Simulation summary

(101)-oriented alpha-cristobalite SiO2 with 4.9 Q3 Si-OH surface sites per nm², band of the Hf-O stretch of O bonded to Ga and Hf (mixed with the Ga-O stretch of O bonded to Ga and Hf; one mode per cell) at the reacting site after the step Ga-O-H* + HfCl4 → Ga-O-HfCl3* + HCl (earlier: GaMe3 binds at O-H and loses Me as CH4, then H2O replaces the grafted group's Me with OH, releasing CH4 (twice)), slab model with a cell area of 1.6 nm² by GGA-PBEsol (remark: not checked against measurements; another conformer than in r2SCAN+rVV10; the product may have lower forms) -> integrated IR absorption intensity per cell, polarised along the surface normal 190 km/mol
wurtzite ZnO, substitutional nitrogen on the oxygen site complexed with substitutional sodium on the zinc site, charge +2, spin 1, about C1 symmetry, nucleus: Na with 3 O at 2.13 to 2.21 Å and 1 N at 2.77 Å, part of the defect, 2.77 Å from the atom with the most spin by PBEsol on HSE06 geometries (remark: the isotropic part lacks core polarization) -> isotropic hyperfine constant A_iso of ²³Na 6.15 MHz, anisotropic HFCC b for Na-23 (A_parallel = a + 2b) 1.34 MHz
bare Au(111), ordered monolayer of the phosphonic acid C4H11O3P (R-PO(OH)2 → RPO3* + H2, R = butyl), 3.92 molecules per nm², 2 per cell by rev-vdW-DF2 (remark: this kind of calculation missed its lab check; such changes were mostly too negative; without the herringbone reconstruction) -> coating-induced work function change 0.03 eV
monoclinic ZrO2, substitutional niobium on the zirconium site complexed with substitutional scandium on the zirconium site, charge +1, spin 1/2, about C1 symmetry, nucleus: O with 3 Zr at 2.04 to 2.18 Å, 2.87 Å from the atom with the most spin by r²SCAN on HSE06 geometries (remark: a lower, rearranged state exists; in a test radical the isotropic part was over 25% off the all-electron value) -> ¹⁷O Fermi contact term -7.12 MHz, A_dip(¹⁷O) (A∥ = A_iso + 2A_dip) -7.51 MHz